| crystal | symmetry | system | method | ⟨ε_⊥⟩ [%] |
|---|---|---|---|---|
| MoNbSeTe3 | P-6m2 | -0.75% strain applied along the [1-100] axis | r²SCAN+rVV10 | 0.199 |
| WTa2B6 | R-3m | -2% strain applied along the [11-20] axis | r²SCAN | 0.564 |
| tetragonal SrSnO3 | I4/mcm | -2.4% uniaxial strain along [110] | HSE | 0.584 |
| IrPtNi2Al4 | I4mm | +1.5% uniaxial strain along [110] | r²SCAN | -0.659 |